1. Li₂LuCu₂Te₄ in R3̄m, rhombohedral: r2SCAN+D4, with independent particles k (film, λ = 248 nm) 1.59, film n at 248 nm 2.74